Simulation summary

InAl2GaO6 (space group R3) was studied in HSE (remark: doubtful: it includes the strain energy of another functional's geometry), where its energy of mixing ΔE_mix (reference states: InAl3O6 and InGa3O6, both in space group R3) equals 11.78 meV per atom.